Computed values

Task: estimate the r2SCAN meta-GGA result for TaVSi6C8 in Pm (+3% uniaxial strain along [100], other dimensions held).
Answer: density of states within about 0.4 eV of the Fermi energy 0.189 states/eV per atom, spin polarization ratio near the Fermi energy 8.98 %, maximum site-projected spin moment 0.932 Bohr magnetons, strain energy 13.51 meV per atom and tension-positive uniaxial stress 12.79 GPa

Task: estimate the SOGGA result for Pt14MoV in Imm2.
Answer: density of states within about 0.4 eV of the Fermi energy 1.298 states/eV per atom

Task: estimate the r²SCAN+SOC result for HfSc5N5 in C2/m (under 3 GPa pressure).
Answer: density of states within about 0.4 eV of the Fermi energy 0.274 states/eV per atom

Q: What does r2SCAN meta-GGA give for ZrTa5B6 in C2/m?
A: The density of states within about 0.4 eV of the Fermi energy is 0.190 states/eV per atom.